Calculated properties

[r2SCAN+D3(BJ)] Lu₂ZrO₅ (Cmcm): calculated band gap = 4.5 eV
[PBEsol] Cs₃IrF₆ (C2/m), neutral O at an interstitial site, 30 atoms per supercell (remark: doubtful: differences from other cells or methods may come from unequal k-meshes, smearings or other settings): largest atomic spin magnetic moment = 0.667 μB
[HISS] NiBiO₄(110) slab (I4₁md), t_film = 4.7 Å: calculated band gap = 2.4 eV
[EAM (force field)] FeCo₆Ni₂ (Immm): volume per atom = 11 Å³/atom
[HISS] Ti₆N₅(110) slab (C2/m), t_film = 12.8 Å: work function Φ = 3.2 eV
[PBEsol] Sc₄Ru₂ZnGa(112̄0) slab (R3̄m), t_film = 4.6 Å: work function Φ = 3.3 eV
[PBEsol] PtZnIn(110) slab (F4̄3m), t_film = 6.5 Å: density of states N(E) averaged over approximately EF ± 0.2 eV = 0.494 states/eV per atom
[HSE06] NaLaHf₂O₆ (Imm2), Sb substituting for Hf, 1 out of 8: calculated maximum bandgap in the neighbourhood of the Fermi energy = 3.223 eV, calculated HOMO-LUMO energy gap ΔEHL = 0.000 eV
[r2SCAN+D3(BJ)-ATM] MgCd₅Zn₆S₉Se₃ (Cm), pair in the far arrangement (remark: doubtful: the reference from which the result counts may be unsound): pairwise interaction energy ΔE_int (positive = repulsive) = 0.184 eV
[HSE06] VMoIr₆ (P6̄m2): density of states N(E) averaged over approximately EF ± 0.4 eV = 0.404 states/eV per atom
[vdW-DF2] BeZn₃S₄(100) slab (I4̄2m), t_film = 5.2 Å: EA = 5.7 eV
[r2SCAN+SOC] VWTaC₃ (P3m1): density of states N(E) averaged over approximately EF ± 0.2 eV = 0.483 states/eV per atom
[r2SCAN] Nb14PtSn (Cmmm): lattice parameter a = 6.863 Å, b-axis lattice constant = 9.233 Å, unit-cell edge length c = 9.094 Å
[optB88-vdW] TaW4S8Se2 (Cm): density of states N(E) averaged over approximately EF ± 0.4 eV = 0.241 states/eV per atom
[PBEsol] MgScZnIn (F4̄3m): bulk elastic modulus = 66 GPa
[HSE06] AuSnSb (R3), Pt substituting for Au (site 1 of 3), 1 out of 12: density of states N(E) averaged over approximately EF ± 0.4 eV = 0.403 states/eV per atom
[AM05] NbPt₈ (I4/mmm), neutral O at an interstitial site, 27 atoms per supercell: density of states N(E) averaged over approximately EF ± 0.4 eV = 0.787 states/eV per atom
[LDA] fergusonite YNbO4 (C2/c), Pb substituting for Y, 1 in 4 (remark: doubtful: it includes the strain energy of another functional's geometry): energy of substitution = 8.2 eV
[r2SCAN] Fe5Si3 (P63/mcm), Nb substituting for Fe (8-fold site), 1 in 20 (remark: doubtful): energy of substitution = 1.4 eV
[PET-MAD-S 1.6+D3(BJ) (machine-learned potential)] ordered Bi₂S₀.₅Te₂.₅ (Cm): volume per atom = 34 Å³/atom
[PBEsol] Tl₃In₂I₅(110) slab (C2/m), t_film = 9.2 Å: EA = 3.1 eV
[HSE06] Mg2AgF5 (Cmcm), Br substituting for F (site 3 of 3), 1 in 30: energy of substitution = 3.3 eV
[PBEsol] Mn₂Fe₅Co (R3m) (remark: without LO-TO splitting): highest Γ-point phonon frequency = 300 cm-1
[r2SCAN+SOC] PtPd₂Al(101) slab (I4/mcm), t_film = 8.9 Å (remark: doubtful: it includes the strain energy of another functional's geometry): γ_surf = 1.6 J m⁻²